We ran DFT-r2SCAN on Ti2Ga on SiGe(001) and found that its specific interface energy γ_i is 0.40 J m⁻².
We ran r2SCAN+rVV10 on the LaScO3(010) (orthorhombic perovskite structure)/Cr(110) interface and found that its interfacial distance is 1.36 Å.
When InGaO3(10-12) deposited on BP(110) is calculated with r2SCAN+rVV10, the ideal work of separation is 2.45 J m⁻², the minimum atom–atom distance between film and substrate is 1.45 Å and the interface dipole is 0.19 eV.
We ran r2SCAN+rVV10 on Cmcm SnSe(010) on R-3m RbNdSe2(10-11) and found that its ideal work of separation is 0.30 J m⁻², its minimum atom–atom distance between film and substrate is 3.06 Å and its interface dipole is 1.25 eV.